According to HSE, Ca on Hf's site next to Si on Hf's site in monoclinic HfO2 (P21/c) (charge -1, spin 1/2, about C1 symmetry, nucleus: O with 1 O at 2.10 Å and 3 Hf at 2.10 to 2.15 Å, 2.1 Å from the atom with the most spin) (remark: this charge is never the stable one) has a p-orbital spin population in the atom's PAW sphere of 0.407 electrons.
According to HSE, a Hg(Al) center in alpha-aluminum oxide (charge +2, spin 1/2, about C1 symmetry, nucleus: O with 3 Al at 1.87 to 2.04 Å and 1 Hg at 2.18 Å, with the most spin) has a p-orbital spin population in the atom's PAW sphere of 0.286 electrons.
At the HSE level, the Va(Ga)-Hf(Ga) associate in beta-gallium(III) oxide (charge -1, spin 1/2, on the Ga site with 4 O at a mean 1.84 Å and the Ga site with 4 O at a mean 1.84 Å, about Cs symmetry, nucleus: O with 3 Ga at 1.86 to 2.04 Å, 2.73 Å from the atom with the most spin, mean of 2 alike) (remark: this charge is never the stable one) shows a p-orbital spin population in the atom's PAW sphere of 0.024 electrons.
According to HSE, vanadium incorporated on the Al sublattice in wurtzite aluminum nitride (charge +1, spin 1/2, about Cs symmetry, nucleus: N with 1 V at 1.87 Å and 3 Al at 1.92 to 1.96 Å, 1.87 Å from the atom with the most spin) (remark: sensitive to the k-mesh) has a p-orbital spin population in the atom's PAW sphere of -0.015 electrons.